Calculated properties

We ran PBEsol on r²SCAN geometries on solute Cr atoms in Au in Fm-3m (remark: the same calculation in r2SCAN missed its lab check on differences between solutes) and found that its equilibrium activation energy of diffusion by vacancies, from its most stable site is 1.68 eV.
When solute Ga atoms in Hf in P63/mmc is calculated with RPBE on r²SCAN geometries (remark: the same calculation in r2SCAN missed its lab check on differences between solutes), the equilibrium activation energy of diffusion by vacancies, from its most stable site is 3.02 eV.
We ran r2SCAN meta-GGA on solute Ge atoms in Re in P63/mmc (remark: this method missed its lab check on differences between solutes) and found that its equilibrium activation energy of diffusion by vacancies, from its most stable site is 4.63 eV.
When solute Hf atoms in Ag in Fm-3m is calculated with optB86b-vdW on r²SCAN geometries (remark: the same calculation in r2SCAN missed its lab check on differences between solutes), the equilibrium activation energy of diffusion by vacancies, from its most stable site is 1.92 eV.
When dissolved Y in Zr in P63/mmc is calculated with optB86b-vdW on r²SCAN geometries (remark: the same calculation in r2SCAN missed its lab check on differences between solutes), the equilibrium activation energy of diffusion by vacancies, from its most stable site is 2.63 eV.
When solute K atoms in Ru in P63/mmc is calculated with RPBE on r²SCAN geometries (remark: the same calculation in r2SCAN missed its lab check on differences between solutes), the equilibrium activation energy of diffusion by vacancies, from its most stable site is 3.62 eV.